Calculated properties

According to HSE06, a (010)-oriented surface of orthorhombic InGa2PSb2 [Imm2, No. 44] (4.3 Å film) has an electron affinity (EA) of 3.94 eV.
At the HSE06@PBE level, alpha-rhombohedral boron shows a computed widest gap in the density of states around EF of 2.062 eV and a computed E_LUMO − E_HOMO of 2.062 eV. In the lab, B (phase not stated) shows a band gap of 1.55 eV (298 K).
According to r2SCAN, a 2D slab of ZrSnS2Se2 has a D(E) averaged from about 0.4 eV below to about 0.4 eV above EF of 0.114 states/eV per atom.
According to PBE, a (100)-oriented surface of orthorhombic CoAuGeSi [Pmn2_1, No. 31] (5.4 Å film) (remark: doubtful: it includes the strain energy of another functional's geometry) has a surface energy γ of 1.12 J m⁻².
According to rev-vdW-DF2, a 2D slab of monoclinic nickel metavanadate [C2/m, No. 12] (1 layer) has an electron affinity (EA) of 5.62 eV.
According to PBEsol, tetragonal NiCu [P4/nmm, No. 129] has an electronic density of states at the Fermi level N(EF) of 1.292 states/eV per atom, an average vF of 2.258 10⁵ m/s, a spin polarization around the Fermi energy of -64.44 % and a maximum local spin moment of 0.385 Bohr magnetons.
According to rev-vdW-DF2, the (100) surface of PdSn [Pnma] (6.1 Å film) (remark: doubtful) has a D(E) averaged from about 0.2 eV below to about 0.2 eV above EF of 0.598 states/eV per atom.
At the r2SCAN level, orthorhombic Ba2SnPbZr4O12 [Amm2, No. 38] (remark: doubtful) shows a reciprocal of the direction-averaged inverse hole effective mass of 1.201 m_0.
At the optB86b-vdW level, Pb substituting for Sb in Cu2Sb [P4/nmm] (12.5% Pb) shows a D(E) averaged from about 0.4 eV below to about 0.4 eV above EF of 0.301 states/eV per atom.
According to HSEsol, a (11-20)-oriented surface of rhombohedral Pb2SeTe [R-3m, No. 166] (9.0 Å film) has an electron affinity (EA) of 3.73 eV.
According to PBE, gold on the rhodium site (AuRh) in tetragonal RuRhAl2 [P4/mmm, No. 123] (12.5% Au) has a D(E) averaged from about 0.4 eV below to about 0.4 eV above EF of 0.316 states/eV per atom.
According to HSEsol, rhombohedral BiSbTe3 [R3m, No. 160] has a computed widest gap in the density of states around EF of 0.405 eV and a computed E_LUMO − E_HOMO of 0.405 eV.
At the PBEsol level, rhombohedral HfZrCN [R3m, No. 160] shows a cell parameter a of 3.242 Å and a c-axis length of 15.89 Å.
At the LDA level, bromine on the selenium site (BrSe) in trigonal Sn3SeTe2 [P-3m1, No. 164] (1 in 4) shows a ΔE_sub of 0.07 eV.
At the LDA level, a (100)-oriented surface of tetragonal LaGeSn [I-4m2, No. 119] (4.3 Å film) shows a computed energy gap of 0.00 eV.
According to PBE, trigonal Pt3AuBi2Sn2 [P3m1, No. 156] (remark: doubtful: the cell and its end members may not have kept one structure) has an energy of mixing ΔE_mix (reference states: Pt2BiSn and Au2BiSn, both in space group P-6m2) of 5.356 meV atom⁻¹.
According to PBE+D3(BJ), a 2D slab of 2H-WSSe (2 layers) (remark: doubtful) has an electron affinity (EA) of 4.62 eV.
At the HSEsol level, a 2D slab of Bi2Te2Se shows an IP of 6.00 eV.
According to PBEsol, monoclinic MgCdZn2Si2O8 [C2, No. 5] has an energy of mixing ΔE_mix (reference states: CdZnSiO4 and MgZnSiO4, both in space group I212121) of 11.32 meV atom⁻¹.
According to SevenNet-l3i5 (machine-learned potential), monoclinic Mo2Te3S [Cm, No. 8] (remark: doubtful: it includes the strain energy of another functional's geometry) has a formation energy of -0.39 eV atom⁻¹.
According to WC, monoclinic Sc4In3AlN8 [Cm, No. 8] has an atomic volume of 11.5 Å3/atom.
According to r2SCAN, orthorhombic RuCoAl12 [Amm2, No. 38] has a D(E) averaged from about 0.4 eV below to about 0.4 eV above EF of 0.320 states/eV per atom.
According to r²SCAN+D3(BJ), hexagonal indium monotelluride [P6_3/mmc, No. 194] has a reciprocal of the direction-averaged inverse hole effective mass of 0.196 m_0. As measured, InTe (tetragonal, I4/mcm) has a hole mass of 0.26 m_e.
According to LDA, the (010) surface of Cd3SeTe2 [Imm2] (13.5 Å film) (remark: doubtful: it includes the strain energy of another functional's geometry) has a surface energy γ of 0.33 J m⁻².
At the PBE level, a (10-10)-oriented surface of hexagonal Ta2NbN3 [P-62m, No. 189] (13.5 Å film) shows a D(E) averaged from about 0.2 eV below to about 0.2 eV above EF of 0.389 states/eV per atom.
According to PBE, trigonal In2PSb [P3m1, No. 156] has a cell parameter a of 4.440 Å and a c-axis length of 7.331 Å.
According to HSE06@PBE, a (001)-oriented surface of orthorhombic lead fluoride (11.5 Å film) has an electron affinity (EA) of 1.72 eV.
According to LDA, nitrogen on the oxygen site (NO) (site 1 of 3) in orthorhombic tantalum pentoxide [Cmmm, No. 65] (1 in 20) has a net spin magnetic moment per cell of 1 Bohr magnetons and a maximum local spin moment of 0.472 Bohr magnetons.
At the PBEsol level, bismuth on the selenium site (BiSe) (site 1 of 3) in a sheet of PdTa2S3Se3 (1 in 9) (remark: doubtful) shows an electron work function of 5.34 eV.
According to HSE06, the (010) surface of CsNC [Amm2] (17.2 Å film) has a computed energy gap of 5.81 eV.
According to PBE, cubic Ta2MoCo [Fm-3m, No. 225] has a C12 of 154.9 GPa, a C44 of 91.65 GPa, a maximum local spin moment of 0.982 Bohr magnetons, a Poisson's ratio νH in the Hill approximation of 0.314, a polycrystalline longitudinal sound velocity of 4.992 km/s and an isotropic aggregate VS of 2.600 km/s.
At the PET-OMat-S (machine-learned potential) level, a (0001)-oriented surface of dhcp cobalt (9.9 Å film) shows a surface energy γ of 2.13 J m⁻². As measured, Co (Fm-3m) has a mean surface energy of 2.282 J/m² (high temperature, near melting point).